Simulation summary

DFT-r2SCAN gives interstitial boron at the commensurate interface between Al3Sc(111) and the nitrogen-terminated TiN(111) surface (most stable interstitial site, one solute atom per 0.87 nm², matched at 1:4 surface cells, rotated by 0°, TiN strained by -3.4% and -3.4%) (remark: not checked against measurements; an idealized interface, with no sites tried inside the TiN) an E_seg relative to a bulk Al3Sc interstitial site (negative = bound) of 0.12 eV. RPBE//r2SCAN+rVV10 predicts that the reaction HfCp2Me2 → Hf(C5H5)Me2* + C5H5* (HfCp2Me2 = bis(cyclopentadienyl)dimethylhafnium) on bare TiN(100) (1.16 nm² cell) (remark: not checked against measurements) has a ΔE, separated reactants → adsorbed products of 1.51 eV. r2SCAN+rVV10 gives a (001) superlattice of rock-salt MgO and BeO (3 and 1 cation planes in turn, stress-free, space group P21, pseudocubic axes a ≤ b) (remark: not checked against measurements; functionals give different space groups) an a-axis length of 4.198 Å, a lattice parameter b of 4.210 Å, a unit-cell edge length c of 4.053 Å, a volume per f.u. of 17.91 Å³ and a largest deviation of α, β or γ from 90° of 1.0 degrees. a collision-limit estimate on PBE0-D3(BJ) gives the gas-phase reaction GaMe2(NHiPr) → GaMe2 + NHiPr (remark: not checked against measurements) a common logarithm of an upper bound on the high-pressure-limit rate constant in s⁻¹ at 200 °C of -18.8, a common logarithm of an upper bound on the high-pressure-limit rate constant in s⁻¹ at 300 °C of -12.0 and a common logarithm of an upper bound on the high-pressure-limit rate constant in s⁻¹ at 400 °C of -7.3. PBE0-D3(BJ) on r2SCAN+rVV10 geometries predicts that the reaction Si-H + HBr → Si-Br + H2 of one molecule with one Si-H bond in Si44N62H26 supercell representing amorphous SiN:H with 20 at% H (at one 1.48 Å bond picked for a low transition state, with the attacked Si bonded to H at 1.48, N at 1.72, N at 1.73 and N at 1.75 Å, and the leaving H to 1 Si) (remark: the same calculation in r2SCAN+rVV10 missed its lab check on reaction energies; the glass is a bond-switching model) has a reaction energy ΔE (from the isolated molecule and bare glass, byproduct released as gas, negative if favorable) of -0.92 eV. rev-vdW-DF2 gives AlH(CH3)2 adsorbed on Al-terminated θ-CuAl2(001) precovered with 6.8 CH3 per nm² (1.46 nm² cell) (remark: this method missed its lab check on clean surfaces; the surface itself rearranges; the layer rearranges into a higher form than its reference, and a lower one may exist) a binding energy to the surface (negative if bound) of -0.84 eV and a change in adsorbate binding energy from the clean surface (positive = weakened, negative = strengthened) of 0.69 eV. LDA on r2SCAN+rVV10 geometries predicts that an isolated slab with 8 metal-atom layers built from bulk P42/nmc HfO2 in the (112) orientation (indexed on a 3.6 × 3.6 × 5.2 Å cell, with 3 NH3 taken up on each face per 36 Å² cell) (remark: not checked against measurements; the film left that phase as it relaxed, and what it became depends on the search; some molecules are loosely bound and turn easily; sensitive to the arrangement of H) has an abs(E_vac(top face) − E_vac(bottom face)) of 0.00 eV. r2SCAN on HSE06 geometries predicts that a complex of a Si dopant on an Al site and a missing Al atom in alpha-Al2O3 in R-3c, No. 167 (charge +1, spin 3/2, about C3 symmetry, nucleus: Al with 6 O at 1.80 to 2.07 Å, 1.94 Å from the atom with the most spin, mean of 3 alike) (remark: the ground state is unsure) has a ²⁷Al nuclear quadrupole coupling constant (NQCC) of 2.27 MHz and a net unpaired spin inside the atomic Voronoi polyhedron of -0.006 electrons. CCSD(T)//ωB97X-D3(BJ) gives gas-phase InOF fragmenting into InO and atomic fluorine (remark: not checked against measurements) a ΔE_diss(0 K) of 4.12 eV. transition-state theory with Eckart tunneling on CCSD(T)//ωB97X-D3(BJ) predicts that the protonolysis reaction NbF5 + HN(CH3)2 → Nb(N(CH3)2)F4 + HF in the gas phase (remark: the same calculation in ωB97M-V missed its lab check on rates; the pair may be trapped as a complex; its basis overbinds saddles with such heavy atoms, so the barrier is probably too low) has a log10 rate constant (cm3 molecule-1 s-1, 100 °C, high-P limit) of -17.6, a log10 rate constant (cm3 molecule-1 s-1, 200 °C, high-P limit) of -16.8, a log10 rate constant (cm3 molecule-1 s-1, 300 °C, high-P limit) of -16.1 and a log10 rate constant (cm3 molecule-1 s-1, 400 °C, high-P limit) of -15.7. PBEsol ΔSCF on r2SCAN geometries predicts that S on Si's site next to Te on Si's site in diamond cubic Si in Fd-3m (charge +2, atom: S with 3 Si at 2.28 to 2.29 Å, part of the defect) (remark: such values missed their lab check, which had only other elements; one k-point can split like atoms by about 0.3 eV; less sure, as charge may have moved towards the hole) has a ΔE_B(S 2p) relative to S_Si (q = 0) of 0.39 eV. r2SCAN+rVV10 gives a ferroelectric o-phase (Pca21) Hf0.5Zr0.5O2 (111) layer between two grounded Ru (0001) contacts (6 cation planes thick, ordered alloy, hcp Ru strained to fit the film, abrupt single-domain model, polarization counted from cubic fluorite, with Nb in place of all the outermost cations and 1/2 O added for each outermost cation at its top interface, polarized away from the top interface) (remark: not checked against measurements) a Δ(E_CBM − E_F) at the top interface relative to the stoichiometric termination of -0.44 eV.